DFT results

Task: estimate the GLLB-SC result for Zn4SiO6 (#4).
Answer: computed difference between the direct and fundamental band gaps (GLLB-SC) 0.04 eV

Q: What does GLLB-SC give for IrPSe (#198)?
A: The computed difference between the direct and fundamental band gaps (GLLB-SC) is 0.31 eV.

Q: What does GLLB-SC give for InAgSeS (#24)?
A: The computed difference between the direct and fundamental band gaps (GLLB-SC) is 0.00 eV.

Task: estimate the GLLB-SC result for GaKSb4 (#62).
Answer: computed difference between the direct and fundamental band gaps (GLLB-SC) 0.00 eV

Task: estimate the GLLB-SC result for GaMgBaNaSe4 (#82).
Answer: computed difference between the direct and fundamental band gaps (GLLB-SC) 0.00 eV